Computed values

With SCAN+rVV10, we obtain for the (0001) face of Al4 Rh3 (#166) (thickness t = 20.2 Å) a density of states within about 0.2 eV of the Fermi energy of 0.447 states/eV per atom.
With r²SCAN, we obtain for V8 W1 (#139) a density of states within about 0.2 eV of the Fermi energy of 1.477 states/eV per atom.
With GGA-PBEsol, we obtain for SrMgPt2Si2 (P-3m1) a density of states within about 0.2 eV of the Fermi energy of 0.382 states/eV per atom.
Calculations on Al1 Ru4 Ta3 (#166) with r²SCAN yield a density of states within about 0.2 eV of the Fermi energy of 0.755 states/eV per atom.
Calculations on L12 Ag₃In with WC yield a density of states within about 0.2 eV of the Fermi energy of 0.295 states/eV per atom and an average vF of 12.57 10⁵ m/s.
With LDA, we obtain for the (101) face of Mg2 Sn5 (#127) (thickness t = 7.7 Å) a density of states within about 0.2 eV of the Fermi energy of 0.455 states/eV per atom.
With rMS-RPBEl, we obtain for the (11-20) face of Mg2 Pt1 Sn1 (#194) (thickness t = 11.5 Å) (remark: doubtful) a density of states within about 0.2 eV of the Fermi energy of 0.255 states/eV per atom.
Calculations on the (100) face of ThSi2-type uranium disilicide (thickness t = 3.8 Å) with BEEF-vdW yield a density of states within about 0.2 eV of the Fermi energy of 3.137 states/eV per atom.
With GGA-PBEsol, we obtain for Pd3In (P63/mmc) a density of states within about 0.2 eV of the Fermi energy of 0.817 states/eV per atom.
Calculations on the (11-20) surface of TaVB4 (P6/mmm) (9.1 Å film) with HSE yield a density of states within about 0.2 eV of the Fermi energy of 0.248 states/eV per atom.
Calculations on the (010) face of Ag5 Ba1 Zn2 (#71) (thickness t = 11.4 Å) with BLYP (remark: doubtful) yield a density of states within about 0.2 eV of the Fermi energy of 0.384 states/eV per atom.
With GGA-PBEsol, we obtain for the (001) face of Ba1 Ge6 Ir4 (#121) (thickness t = 13.4 Å) a density of states within about 0.2 eV of the Fermi energy of 0.426 states/eV per atom.
With BEEF-vdW, we obtain for the (100) face of In1 Mg1 Pt1 (#107) (thickness t = 15.6 Å) a density of states within about 0.2 eV of the Fermi energy of 0.276 states/eV per atom.
Calculations on the (001) face of Ta5 Ti1 W6 (#71) (thickness t = 13.6 Å) with r²SCAN yield a density of states within about 0.2 eV of the Fermi energy of 0.936 states/eV per atom.
Calculations on the (001) face of Mo5 Ta6 W1 (#71) (thickness t = 6.8 Å) with GGA-PBEsol yield a density of states within about 0.2 eV of the Fermi energy of 1.079 states/eV per atom.
With LDA+SOC, we obtain for the (010) face of Ag2 Ba1 S4 V1 (#23) (thickness t = 3.5 Å) a density of states within about 0.2 eV of the Fermi energy of 0.397 states/eV per atom, a largest atomic spin magnetic moment of 0.905 μB and a maximum on-site orbital magnetic moment (absolute value) of 0.013 μB.